Calculated properties

Q: What does r²SCAN give for PbSiC2 in No. 156?
A: The ρ is 7.65 g/cm^3, the E_compound − E_competing phases is 986 meV atom⁻¹ and the cohesive energy of the solid is 4.84 eV/atom.

Q: What does r2SCAN+rVV10 give for AgBi2Te4 in No. 166?
A: The formation energy per atom is -0.2 eV/atom.

Q: What does r2SCAN+rVV10 give for BaLa2O4 in Fd-3m?
A: The ρ is 5.57 g/cm^3, the E_compound − E_competing phases is 46 meV atom⁻¹ and the cohesive energy of the solid is 6.60 eV/atom.

Q: What does DD-RSH-CAM with spin-orbit coupling give for CaCdGe2N4 in No. 82?
A: The computed DD-RSH-CAM direct–fundamental gap difference Eg,dir − Eg is 0.04 eV.

Q: What does r²SCAN give for helium at an interstitial site in Ca2Pd5O12 in No. 2 (remark: in a cell of 19 atoms)?
A: The E_bind (single He interstitial) is -0.33 eV and the effective volume of one added helium atom is 4.1 Å^3.

Q: What does r²SCAN give for Co2Pd2Pt in No. 139?
A: The net spin moment is 1.0 μ_B/atom.

Q: What does r2SCAN+rVV10 give for the (100) facet of LaI2Cl in No. 87?
A: The surface energy γ is 0.2 J m⁻².

Task: estimate the RPBE result for the (001) surface of Nb12O29 in C2/m.
Answer: ΔE_H (RPBE) 0.79 eV